Simulation summary

Calculations on the (11-20) surface of Rb2MgFeH6 (P-3m1) (6.0 Å film) with LAK yield a theoretical bandgap energy of 1.2 eV.

With DFT (r2SCAN), we obtain for Ca substituting for Na in RbNa2AuO2 (Pnnm) (1 in 16) a lattice constant a of 5.623 Å, a cell parameter along the b axis of 10.02 Å, a length of lattice vector c of 4.040 Å, an average distance from the impurity site to the 3 nearest atoms of 2.227 Å and a volume change per atom of 0.986 %.

Calculations on Ti2Ta2C3 (P-1) with DFT (r2SCAN) yield a density of states N(E) averaged over approximately EF ± 0.4 eV of 0.328 states/eV per atom.

With hybrid DFT (HSE06), we obtain for a substitutional aluminum impurity at the zinc site (Al_{Zn}) in La2Rh3Zn (R-3m) (1-in-4 replacement) a ΔE_sub of -1.2 eV.

Calculations on a neutral strontium vacancy (V_{Sr}) in CaPd3Sb4Sr2 (P-4m2) (relative to the pure elements, supercell of 30 atoms) with DFT-LDA (remark: doubtful: it includes the strain energy of another functional's geometry) yield a formation energy of 3.8 eV.

Calculations on Fe4GaTi5(101) surface (P4/mmm) (thickness t = 5.7 Å) with DFT (PBEsol) yield a density of states N(E) averaged over approximately EF ± 0.2 eV of 1.030 states/eV per atom.

Calculations on a 2D sheet of CrI3 (chromium triiodide) (R-3) (layer count 1) with HSE06+D3(BJ) yield a VBM depth below vacuum of 6.4 eV.

Calculations on Cl6CrRbV(11-20) surface (P312) (thickness t = 6.2 Å) with HSE12s yield a theoretical bandgap energy of 2.7 eV.

With DFT (r2SCAN), we obtain for Co4FeZr (F-43m) a volume of 13 Å^3/atom.

With HSE06+D3, we obtain for CaClS (C2/m) a lattice constant a of 7.199 Å, a cell parameter along the b axis of 5.146 Å, a length of lattice vector c of 7.626 Å, a density ρ of 2.535 g/cc, a nearest-neighbor distance averaged over all atoms of 2.597 Å and a mean nearest-neighbor distance dNN(S) of 2.076 Å.

With hybrid DFT (HSE06), we obtain for a (001) film of HfAg (about 13 Å thick) a theoretical bandgap energy of 0.0 eV.

With r2SCAN+rVV10, we obtain for a substitutional germanium impurity at the niobium site (Ge_{Nb}) in ScNbO4 (scandium niobate) (Pnc2) (1-in-8 replacement) a net spin magnetisation per cell of 1 Bohr magnetons and a maximum spin magnetic moment on a single atom of 0.256 Bohr magnetons.

With DFT (PBEsol), we obtain for CaRbSb(100) surface (P4/nmm) (thickness t = 10.7 Å) an E_vac − E_CBM of 2.2 eV.

Calculations on Al3As2P (C2) with MACE-MPA-0 (machine-learned potential) yield a Hill shear modulus of 38.95 GPa, a Hill-averaged Young's modulus of 102.0 GPa, a polycrystalline Poisson's ratio ν (Hill average) of 0.309, a Vickers hardness HV from an empirical formula of 5.882 GPa, a speed of sound (longitudinal, polycrystalline) of 6.610 km/s and a transverse sound velocity vt of the polycrystalline aggregate of 3.472 km/s.

Calculations on a 2D sheet of Janus SSeSn (P3m1) (3 monolayers) with HSE06@PBE yield a theoretical minimum vertical band gap of 1.716 eV.

With DFT (PBEsol), we obtain for the (11-20) surface of Sr2CuSi (R3m) (6.2 Å film) a surface energy of 0.7 J m-2.

Calculations on Bi incorporated on the Ir sublattice in IrLaSiN (No. 129) (substituted fraction x = 1/8) with rev-vdW-DF2 (remark: doubtful: it includes the strain energy of another functional's geometry) yield a ΔE_sub of 5.5 eV.

Calculations on V substituting for Zr in HfZrIr6 (P4/mmm) (1 in 4) with r2SCAN+SOC yield a density of states N(E) averaged over approximately EF ± 0.4 eV of 0.649 states/eV per atom.

With vdW-DF, we obtain for B2IrPt2(001) surface (C2/m) (thickness t = 10.8 Å) a WF of 4.9 eV.

Calculations on Sr3SiO5 (P4/ncc) with DFT-LDA (remark: doubtful: it includes the strain energy of another functional's geometry) yield a formation energy from the elements of -3.4 eV per atom.

With DFT (r2SCAN), we obtain for the (11-20) surface of ScCuIn (P63/mmc) (4.5 Å film) a nearest-neighbor distance averaged over all atoms of 2.726 Å, a distance between the top and bottom atomic planes of the slab of 2.835 Å and a minimum nearest-neighbour distance of 2.713 Å.

Calculations on a neutral Se-on-S antisite in La3Se2S (P-3m1) (24-atom cell) with vdW-DF3-opt2 yield a density of states N(E) averaged over approximately EF ± 0.4 eV of 0.578 states/eV per atom.

Calculations on a neutral indium antisite on the tin site (In_{Sn}) in InMg9Sn2 (P4/mmm) (relative to the pure elements, supercell of 24 atoms) with DFT (r2SCAN) yield a formation energy of 0.2 eV.

With DFT (PBEsol), we obtain for H2HfTe(11-20) surface (R3m) (thickness t = 5.3 Å) a VBM depth below vacuum of 4.8 eV.